compound & space group & case & functional & remark & classical barrier to hole trapping by the defect in charge state -1, from configuration-coordinate curves [eV] \\
\hline
beta-silicon nitride & #176 & Ti interstitial defect, net spin moment: 2 μB for charge 0, 1 μB for charge -1, metastable defect configuration for charge 0 & r²SCAN & one charge is never the lowest (negative U); from an extrapolated curve; such barriers missed their lab check, and real ones can be far lower & 1.83 \\